Simulation summary

compound; case; method; remark; optical (vertical) transition level ε_opt(+1→0) with respect to the valence band maximum of amorphous InGa3Zn2O8 [eV]; reorganization energy in the final charge state, q = +1 → 0 [eV]; optical (vertical) transition level ε_opt(0→+1) with respect to the valence band maximum of amorphous InGa3Zn2O8 [eV]; reorganization energy in the final charge state, q = 0 → +1 [eV]; mass-weighted structural difference between the equilibrium geometries in charge states +1 and 0 [amu^½ Å]
an O vacancy near the interface of amorphous Al2O3 on amorphous InGa3Zn2O8; 3.9 Å into the amorphous InGa3Zn2O8 from interface 2, at a site bonded to 2 Ga + 1 Zn; HSE06 hybrid DFT; "one site in one model; a metastable level; the glass itself may hold the carrier; this method missed its lab check; includes rebonding"; 3.25; 1.29; 0.66; 1.30; 5.6